compound & system & method & remark & Bader charge of the Ba atom in charge state +1 [e] \\
\hline
tetragonal germanium oxide & barium incorporated on the germanium sublattice (Ba_Ge) & DFT (r2SCAN) & this charge state isn't settled & 1.88 \\